| crystal | system | method | remark | result |
|---|---|---|---|---|
| bare TiN(100) slab | one impact of a neutral 5 eV H atom, normal incidence, impact line 1.08 Å from a top N atom and 1.12 Å from a Ti atom 0.2 Å below the top, slab at 0 K, at peak force on the projectile | r²SCAN molecular dynamics | the total energy wasn't well conserved; one trajectory, not a mean; leaves out the loss to the electrons, which may be larger | E_kin of the projectile 0.45 eV |
| α-quartz SiO2(0001) slab carrying 9.7 geminal silanols per nm², onto which 2.8 HCl per nm² were placed | one impact of a neutral 25 eV Ar atom, incident along the normal, on a line that passes 1.88 Å from Cl 2.1 Å above the top and 0.48 Å from H 0.6 Å above the top, slab at 0 K, depths below the host's highest atom, negative above it | r²SCAN molecular dynamics | the total energy wasn't well conserved; one trajectory, not a mean | instantaneous projectile kinetic energy (t = 39 fs) 13.66 eV; instantaneous projectile kinetic energy (t = 41.3 fs) 10.87 eV; instantaneous projectile kinetic energy (t = 87.5 fs) 1.71 eV; instantaneous projectile kinetic energy (t = 157.7 fs) 0.92 eV; instantaneous projectile kinetic energy (t = 232.4 fs) 0.76 eV; instantaneous projectile kinetic energy (t = 324.6 fs) 0.82 eV |